Computed values

Formula & Space group & Case & Method & Remark & Result \\
\hline
indium zinc oxide (amorphous, 5 In per 1 Zn) & - & O atom (bonded to 3 In and 1 Zn; 2.94 Å from the defect) at interstitial H (charge +1; as a hydroxyl; nearest metals Zn at 2.3 Å, Zn at 2.3 Å, In at 2.5 Å, In at 2.6 Å and In at 2.7 Å) & r²SCAN & such values missed their lab check; a learned potential made the glass; the sign means little, as η is near 1 & ¹⁷O quadrupole coupling constant (C_Q) 2.77 MHz; ηQ 0.93 \\
Al-P bond breaking by HF(aq) in AlP modeled as an AlCl2(H2O)-PH2 cluster & - & 3 further explicit waters, etchant at 1 mol/L, a path on which the metal first binds the new group & ωB97M-V/C-PCM//B3LYP-D4 & this method missed its lab check; the change with temperature is unreliable; the metal has fewer neighbors than in many solids, so may react far more easily than its film; the metal may hold too few waters; ωB97M-V's barriers on metals are below measured ones & log10(k_Eyring/s⁻¹) per bond at 80 °C with 1 mol/L etchant 4.0 \\
MoO2Br2* → MoO2Br* + Br* on O-precovered, Si-terminated tetragonal MoSi2(112) (12.1 O/nm²) & - & 1.24 nm² cell & rev-vdW-DF2 & this method puts whole depositions too far uphill; the surface itself rearranges; the layer rearranges into a higher form than its reference, and a lower one may exist; it may split as it lands; the layer has a lower arrangement that the search missed; may include a further rebuilding of the surface & energy change of the surface reaction, each species adsorbed on its own -0.20 eV \\
TiSi2 & Cmcm & free-standing 0.78 nm diameter [100] nanowire, 12 atoms per repeat, as Ti4Si8 & RPBE on rescaled r2SCAN geometries & - & largest atomic moment, m_max 0.63 Bohr magnetons; lowest signed atom-resolved magnetic moment (positive along the largest moment) -0.20 Bohr magnetons; signed sum of atomic magnetic moments in the 12-atom cell 0.20 Bohr magnetons \\